crystal  system  theory  remark  result
W-substituted HfO2 in the non-polar orthorhombic Pbcn structure with 6.25% dopant and 3.12% compensating vacancies, both on the cation sublattice  fully relaxed, single Hf29W2O64 SQS  r²SCAN+rVV10  -  volume per cation 35.56 Å³
polar o-phase HfO2 (Pca2_1) doped with Sc on 6.25% of cation sites, with 1.56% of the O sites vacant for charge compensation and a further 1.56% vacant uncompensated  no applied stress, one quasirandom Hf30Sc2O62 supercell, lowest-energy route found for polarity inversion of 32 f.u., path unconstrained  r²SCAN+rVV10  -  volume per cation site (TS) 32.74 Å³; theoretical E_gap (at the transition state) 1.78 eV
wurtzite Al0.75Sc0.25N with Si on 6.25% of the cation sites and compensating vacancies on 2.08% of the cation sites  stress-free, one quasi-random Al32Sc12Si3N48 cell, uniform polarization reversal through the layered hexagonal structure  r²SCAN+rVV10  -  volume per cation site (TS) 21.13 Å³; c/a ratio at the saddle point 1.276; theoretical E_gap (at the transition state) 2.36 eV
layered hexagonal Al0.75Sc0.25N held planar, containing substitutional oxygen on 12.5% of anion sites compensated by vacancies on 4.17% of cation sites  fully relaxed, single Al34Sc12N42O6 SQS  r²SCAN+rVV10  -  volume per cation 21.13 Å³; c/a ratio 1.240
Be-substituted Zn0.67Mg0.33O in the rocksalt structure (Be cation-site fraction 16.7%)  fully relaxed, single Zn24Mg16Be8O48 SQS  r²SCAN+rVV10  -  volume per cation 18.63 Å³
Be-substituted ZnO in the rocksalt structure (Be cation-site fraction 4.17%)  fully relaxed, single Zn46Be2O48 SQS  r²SCAN+rVV10  -  volume per cation 19.18 Å³
zincblende GaN containing substitutional Zn (4.17 at.%, cation basis) and O (4.17 at.%, anion basis)  fully relaxed, single Ga46Zn2N46O2 SQS  r²SCAN+rVV10  -  volume per cation 22.67 Å³
layered hexagonal AlN alloyed with In (8.33% of the cation sublattice), flat layers imposed  epitaxially strained to the (0001) plane of the wurtzite phase at 0% biaxial strain, single Al44In4N48 SQS  r²SCAN+rVV10  -  volume per cation 19.29 Å³; c/a ratio 1.441; average biaxial film stress σf (compressive negative) -32.6 GPa
polar orthorhombic (Pca21) HfO2 with Al on 6.25% of the cation sites and F on 3.12% of the anion sites  stress-free, one quasi-random Hf30Al2O62F2 cell, uniform polarization reversal through the tetragonal structure  r²SCAN+rVV10  the tetragonal structure is distorted  volume per cation site (TS) 33.19 Å³; theoretical E_gap (at the transition state) 5.13 eV
Gd-doped wurtzite GaN with Gd on 8.33% of cation sites  (0001) film under +2% biaxial strain, one quasirandom Ga44Gd4N48 supercell, lowest of the unconstrained polarization-reversal paths found, 48 f.u. reversed  r²SCAN+rVV10  4f levels left out  volume per cation site (TS) 24.58 Å³; c/a ratio at the saddle point 1.580; theoretical E_gap (at the transition state) 1.85 eV
Y-doped wurtzite GaN with Y on 16.7% of cation sites  (0001) film with εxx = εyy = -2% in the film plane, one Ga40Y8N48 SQS supercell, all dipoles reversed together via the layered hexagonal structure  r²SCAN+rVV10  -  volume per cation site (TS) 25.18 Å³; c/a ratio at the saddle point 1.743; theoretical E_gap (at the transition state) 1.98 eV
Ti-doped tetragonal HfO2 (P42/nmc) with 6.25% of the cation sites substituted  on a (111) polar-phase template at -1% epitaxial strain, in its own energetically favored orientation, one Hf30Ti2O64 quasirandom configuration  r²SCAN+rVV10  the tetragonal cell is distorted, and is tetragonal only on average  volume per cation 33.08 Å³; average biaxial film stress σf (compressive negative) -0.1 GPa
ZrO2:Si (Pca2₁, Si on 6.25% of cation sites)  (001) film, -3% biaxial strain, one Zr30Si2O64 SQS  r²SCAN+rVV10  -  volume per cation 32.55 Å³; average polar anion displacement relative to the fluorite structure 0.283 Å; average biaxial film stress σf (compressive negative) -10.8 GPa
ZrO2 in the tetragonal P42/nmc structure with Sc replacing 6.25% of the cations, charge-balanced by vacancies on 1.56% of the O sites  on a (111) polar-phase template at -3% epitaxial strain, in its own energetically favored orientation, one Zr30Sc2O63 quasirandom configuration  r²SCAN+rVV10  the tetragonal cell is distorted, and is tetragonal only on average  volume per cation 33.89 Å³; average biaxial film stress σf (compressive negative) -0.9 GPa
polar orthorhombic Hf0.5Zr0.5O2 (space group 29) with cation-site Gd at 6.25% and compensating O vacancies on 1.56% of the O sublattice  (111) film, -2% biaxial strain, one Hf15Zr15Gd2O63 SQS  r²SCAN+rVV10  -  volume per cation 33.23 Å³; average polar anion displacement relative to the fluorite structure 0.281 Å; average biaxial film stress σf (compressive negative) -7.9 GPa
polar orthorhombic ZrO2 (space group 29) with cation-site Sr at 3.12% and compensating O vacancies on 1.56% of the O sublattice  (111) epitaxial film, biaxial strain of +2%, alloy modelled by one Zr31SrO63 SQS, spatially uniform switching by oxygen transit through the metal planes, via Pbcm  r²SCAN+rVV10  -  volume per cation site (TS) 34.36 Å³; theoretical E_gap (at the transition state) 3.82 eV